Calculated properties

At the r2SCAN+rVV10 level, C13H16N2O2S (space group P-1) shows a modulus of elasticity in shear of 6.2 GPa, a modulus of elasticity of 16.3 GPa, a Poisson ratio (ν) of 0.31, a density ρ of 1.42 g cm⁻³, a hydrostatic bulk modulus of 11.3 GPa and a universal anisotropy index A^U of 9.8. According to r2SCAN+U, hexagonal MnRb2F6 has a net magnetic moment μ of 0.33 μB/atom. At the r2SCAN+rVV10 level, BaSb2S4 (space group Cmcm) shows a m_e* along a of 0.19 m0, an electron effective mass along the b axis of 0.28 m0 and an effective electron mass in the c direction of 1.4 m0. At the hybrid DFT (HSE06) level, Pa2RbSbS8 (space group Cm) shows a calculated E_g of 1.79 eV. At the r2SCAN+rVV10 level, InY4Te2Se (space group P2/m) shows an imaginary part of the dielectric constant due to interband transitions at 0.5 eV of 15, an imaginary part of the dielectric constant due to interband transitions at 0.75 eV of 18, an imaginary part of the dielectric constant due to interband transitions at 1 eV of 17, an imaginary part of the dielectric constant due to interband transitions at 1.25 eV of 14, an imaginary part of the dielectric constant due to interband transitions at 1.5 eV of 12 and an imaginary part of the dielectric constant due to interband transitions at 2 eV of 9.0. At the DFT (r2SCAN) level, KPb2NpO6 (space group C2/m) shows a minimum neptunium–oxygen bond distance d_min of 1.85 Å, a minimum lead–oxygen bond distance d_min of 2.35 Å and a minimum potassium–oxygen bond distance d_min of 2.70 Å. According to DFT (r2SCAN), PdNi2Se4 (space group Fd-3m) has a modulus of elasticity in shear of 23.9 GPa, a modulus of elasticity of 66.3 GPa, a Poisson ratio (ν) of 0.39, a density ρ of 6.85 g cm⁻³, a hydrostatic bulk modulus of 99.3 GPa and a universal anisotropy index A^U of 0.15. According to DFT (r2SCAN), AgPd2Sc4 (space group R-3m) has a reflectance at 450 nm of 29 %, a reflectance at 550 nm of 43 %, a reflectance at 633 nm of 52 % and a reflectance at 650 nm of 52 %.